Calculated properties

The reaction B-N + H2 → B-H + H-N of one molecule with one B-N bond in sp²-bonded amorphous BN (single 1.48 Å bond screened for a low-energy TS, first shell of attacked B: 3 N, of leaving N: 3 B at 102° and 143° to the bond, molecule at the site but not yet reacted) was studied in r2SCAN+rVV10 (remark: the glass is a bond-switching model), where its distance of the departing nitrogen atom from the attacked boron atom equals 1.48 angstrom, its distance between the attacked B and the attacking H of the molecule equals 4.46 angstrom, its distance between the molecule's attacking and transferred hydrogen atoms equals 0.75 angstrom and its internuclear distance r from the migrating H to the leaving-group N equals 5.70 angstrom.
Within r2SCAN+rVV10, the reaction B-N + H2O → B-OH + H-N of one molecule with one B-N bond in SiBCN glass (H atomic fraction 8%, model stoichiometry Si₂₈B₂₄N₅₄C₈H₁₀) (at one 1.49 Å bond picked as typical, with the attacked B bonded to 2 N and 1 C, and the leaving N to 1 B and 2 Si at angles of 104° and 129° to the bond, in the product) (remark: the glass is a bond-switching model) is found to have a distance of the departing nitrogen atom from the attacked boron atom of 2.78 angstrom, an interatomic distance from the attacked B center to the O of the reacting molecule of 1.38 angstrom, an interatomic distance between the reacting molecule's O and the migrating H of 2.39 angstrom and an internuclear distance r from the migrating H to the leaving-group N of 1.02 angstrom.